α-aluminum(III) oxide [R-3c], Cl(O)–Cl(O) center, charge +1, spin 1/2, about C1 symmetry, nucleus: Cl with 3 Al at 2.13 to 2.28 Å, part of the defect, 2.86 Å from the atom with the most spin / r²SCAN on HSE06 geometries (remark: this charge is never the stable one; the isotropic part lacks core polarization; in a test radical the isotropic part was over 25% off the all-electron value) / Fermi contact term for ³⁵Cl: 2.40 MHz / b(³⁵Cl) (with A∥ = a + 2b): 0.14 MHz